Computed values

Formula & Space group & Case & Theory & Result \\
\hline
PdGeBi & No. 12 & - & r2SCAN meta-GGA & lattice parameter along the a axis 8.785 angstrom; lattice constant b 4.003 angstrom; unit cell dimension c 7.699 angstrom; density 9.595 g cm⁻³; ⟨d$_{NN}$⟩ 2.625 angstrom; angle between the a and c axes of the conventional cell 97.20 degrees \\
Ti$_{2}$V$_{3}$C$_{4}$ & No. 12 & substitutional manganese impurity at the vanadium site (6-fold site), 1-in-9 replacement & DFT (PBEsol) & lattice parameter along the a axis 9.708 angstrom; lattice constant b 2.934 angstrom; unit cell dimension c 7.216 angstrom; avg. dopant–NN distance (6 neighbors) 2.072 angstrom; atomic volume change ΔΩ/Ω$_{0}$ -0.376 % \\